Computed values

NiRuMo2Si2 (R3m, No. 160); r²SCAN; V/N: 15.3 Å^3/atom